Calculated properties

1. diamond(100)-(2×1), with one H on each dimer atom, recoil ejection of H from the surface, outermost H atom with 1 H-C bond to the surface, 4.908 eV recoil along the outward surface normal, 1.01 nm² cell, 0 K, single trajectory: r2SCAN molecular dynamics atomic-sphere-projected spin magnetic moment of the hydrogen at 1.88 fs into the trajectory 0.00 Bohr magnetons, atomic-sphere-projected spin magnetic moment of the hydrogen at 4.46 fs into the trajectory 0.00 Bohr magnetons, atomic-sphere-projected spin magnetic moment of the hydrogen at 8.46 fs into the trajectory 0.32 Bohr magnetons, atomic-sphere-projected spin magnetic moment of the hydrogen at 14.17 fs into the trajectory 0.35 Bohr magnetons